First-principles data

Task: estimate the r2SCAN+rVV10 result for TiTe4 (P4/mcc, tetragonal).
Answer: bulk modulus 34 GPa